Task: estimate the HSE06 result for Al8As7N (space group F-43m) (remark: doubtful: it includes the strain energy of another functional's geometry).
Answer: mixing enthalpy with respect to F$\bar{4}$3m AlAs and F$\bar{4}$3m AlN 164.4 meV per atom